{"formula": "monoclinic HfO₂", "sg": "P2₁/c, #14", "case": "Hg on the Hf site (Hg_{Hf}), total magnetic moment 0 μB for q = +2 and 1 μB for q = +1", "xc": "HISS", "remark": "such values missed their lab check", "Franck–Condon shift dFC in charge state +2, from the geometry of charge state +1 [eV]": 1.22, "Huang–Rhys factor for lattice relaxation after the charge-state change +1 → +2, evaluated in charge state +2": 36, "energy of the effective phonon mode at charge +2, 1D configuration coordinate for the +2/+1 transition [meV]": 29, "Franck–Condon shift dFC in charge state +1, from the geometry of charge state +2 [eV]": 1.36, "Huang–Rhys factor for lattice relaxation after the charge-state change +2 → +1, evaluated in charge state +1": 44, "energy of the effective phonon mode at charge +1, 1D configuration coordinate for the +2/+1 transition [meV]": 27}
{"formula": "wurtzite GaN", "sg": "P63mc", "case": "Au on Ga's site, net spin 1 μB at charge -1 and 0 μB at charge -2", "xc": "r2SCAN", "remark": "such values missed their lab check", "Franck–Condon shift dFC in charge state -1, from the geometry of charge state -2 [eV]": 0.41, "Huang–Rhys factor for lattice relaxation after the charge-state change -2 → -1, evaluated in charge state -1": 9.8, "energy of the effective phonon mode at charge -1, 1D configuration coordinate for the -1/-2 transition [meV]": 32, "Franck–Condon shift dFC in charge state -2, from the geometry of charge state -1 [eV]": 0.44, "Huang–Rhys factor for lattice relaxation after the charge-state change -1 → -2, evaluated in charge state -2": 11, "energy of the effective phonon mode at charge -2, 1D configuration coordinate for the -1/-2 transition [meV]": 32}